First-principles data

NaLi2MoF6 (R-3), +1.5% uniaxial deformation along [0001]; TASK; net spin moment 0.3 μ_B/atom
Cd3HgS2Se2 (R3m); HISS; elastic tensor component C13 41.28 GPa; elastic tensor component C33 96.23 GPa; elastic tensor component C44 16.03 GPa; Poisson's ratio (Voigt–Reuss–Hill average) 0.358; polycrystalline longitudinal elastic wave velocity vl 3.787 km s⁻¹; transverse elastic wave velocity in the polycrystal 1.780 km s⁻¹